DFT results

formula	symmetry	case	measured	theory	result
cesium dichlorobromide	P63/mmc	+2% (0001) biaxial strain	-	r²SCAN	calculated minimum direct band gap 2.918 eV
yttrium disilicate	C2/m	lattice parameters set to La2Si2O7 values	-	HISS+SOC	calculated minimum direct band gap 6.833 eV
Ag2SnSiTe4	P1	+4.5% uniaxial strain along [010]	-	GGA-PBEsol	calculated minimum direct band gap 0.333 eV
CdAs2S4	R-3m	-	-	r²SCAN+D3(BJ)	calculated minimum direct band gap 1.149 eV
KSiO2H	Cmcm	on the lattice of KCO2H	-	DSH	calculated minimum direct band gap 5.140 eV
NbGaF8	Amm2	lattice parameters set to InNbF8 values	-	evGW0@r²SCAN	calculated minimum direct band gap 8.582 eV; optical transition energy (median) 15.71 eV
HfSr2Se4	P21/m	-	-	r²SCANh	calculated minimum direct band gap 3.089 eV
SnTi2Ba2O8	C2/m	-	-	AM05	calculated minimum direct band gap 2.784 eV
NaMnPO5	P-1	+4.5% shear strain between [001] and [010]	-	mBJ	calculated minimum direct band gap 2.284 eV
NaAlS2	R-3m	on the lattice of AgAlS2	-	DD-r²SCANH+SOC	calculated minimum direct band gap 3.365 eV
ordered Mg0.4Hg0.6S	I-4m2	-	-	HSE	calculated minimum direct band gap 1.665 eV
Sr2Ge3Se8	C2/m	-	-	HSEsol	calculated minimum direct band gap 0.528 eV
GaYAg2GeO6	C2	P = 6 GPa	-	HSE	calculated minimum direct band gap 3.009 eV; direction-averaged hole mass mh (harmonic mean) 1.926 m_e
C6N6O3	P21/c	-	-	GGA-PBEsol	calculated minimum direct band gap 3.708 eV
ordered Ba0.5Sr0.5Cl2	P4/mmm	-	-	HSE	calculated minimum direct band gap 6.485 eV
ordered In0.2Ga0.8P0.4As0.6	Imm2	lattice parameters set to InGa4P2Sb3 values	-	HSE	calculated minimum direct band gap 0.349 eV
Al2YInN4	P3m1	+3% (0001) biaxial strain	-	GW (G0W0 from PBEsol)	calculated minimum direct band gap 2.204 eV
C16H4F10N4	P-1	-	-	mBEEF	calculated minimum direct band gap 2.444 eV
KRbCd2Ir2Cl12	C2	-	-	r²SCANh	calculated minimum direct band gap 3.476 eV
AgTeO3	P21/m	-	-	HSE	calculated minimum direct band gap 2.611 eV
ordered Si1.5Ge0.5C	Cmc21	under uniaxial strain of +0.5% in the [100] direction	-	HSEsol	calculated minimum direct band gap 2.125 eV
GaNiTa	F-43m	-	-	HSEsol	calculated minimum direct band gap 0.420 eV
SnAlAuSe4	I-4	-	-	HSE	calculated minimum direct band gap 1.634 eV; optical transition energy (median) 5.499 eV
La2SeO5	Aem2	-	-	HSE06+D3(BJ)	calculated minimum direct band gap 4.915 eV
wurtzite-stannite SnHgAg2Se4	-	under uniaxial strain of -2% in the [001] direction	-	HSE	calculated minimum direct band gap 0.469 eV
SnPb2SrTe4	P4/mmm	under +1.5% shear between [110] and [001]	-	HSE12	calculated minimum direct band gap 1.197 eV
C11H8BrN3O	P-1	P = 1 GPa	-	r²SCAN+rVV10	calculated minimum direct band gap 2.436 eV
calcium bromide chloride	Cmmm	-	-	GW (G0W0 from PBE)	calculated minimum direct band gap 7.722 eV
Pb5STe4	R-3m	+2.25% biaxial strain in the (11-20) plane, other dimensions held	-	GGA-PBEsol	calculated minimum direct band gap 0.627 eV
HfGa2MgO6	R3	under uniaxial strain of -1.5% in the [0001] direction	-	r²SCAN	calculated minimum direct band gap 4.523 eV
TiLi2N2	P-3m1	-	-	r²SCAN+SOC	calculated minimum direct band gap 1.764 eV
chalcopyrite ZnSnP2	I-42d	+1% biaxial strain in the (001) plane	unstrained ZnSnP2 (chalcopyrite, I-42d): band gap 1.45 eV	r²SCAN	calculated minimum direct band gap 1.162 eV